HSE06 run on Mg2Sn2STe3 [P4mm] finished: computed band gap = 0.33 eV
RPA@r2SCAN run on TiIr2B4 [Immm] finished: formation energy per atom = -0.48 eV/atom
PBEsol+SOC run on YI3 (yttrium iodide), two-dimensional structure, on the lattice of NpI3 finished: E_vac − E_CBM = 3.80 eV
PBEsol run on Mn4RuGe [Cmmm] (remark: doubtful) finished: calculated density = 9.131 g/cm³, average nearest-neighbor distance = 2.481 Å, a = 3.597 Å, b = 11.21 Å, unit-cell parameter c = 3.549 Å, average distance from the Ru site to its 12 nearest neighbors = 2.605 Å
PBEsol run on U3ReO12 [Im-3m], +2.25% biaxial strain in the (110) plane, other dimensions held (remark: doubtful) finished: DOS near E_F (about ±0.4 eV) = 0.958 states/eV per atom, spin polarisation in the vicinity of the Fermi level = 18.43 %
SevenNet-0 (machine-learned potential) run on Lu2SSe2 [Immm], +2% uniaxial strain along [001] finished: cell volume per atom = 26.7 Å3/atom
v2-sregTM run on Ba2CoZnO2S2 [P3m1], +3.6% biaxial strain in the (0001) plane (remark: doubtful) finished: electron effective mass = 2.76 m_e
HSE06 run on Mg2AgAlS4 [I-4] finished: computed band gap = 3.48 eV
r2SCAN run on MgCd5Se3Te3 [Pm] finished: cell volume per atom = 31.6 Å3/atom
DD-r2SCANH run on SnCl3Br [Pmn2_1] finished: computed band gap = 6.56 eV
PBEsol+SOC run on CeSn [I4_1/amd] finished: DOS near E_F (about ±0.2 eV) = 3.753 states/eV per atom, maximum local spin moment = 0.421 Bohr magnetons, magnitude of the largest atomic orbital magnetic moment = 0.313 Bohr magnetons
r2SCAN run on Pd4Ge [P4/nbm] finished: cell volume per atom = 15.7 Å3/atom